Calculated properties

* hcp Ag (P63/mmc), (11-20) surface, 8.6 Å film: PBE near-Fermi-level density of states (DOS, window half-width ≈ 0.2 eV) 0.263 states/eV per atom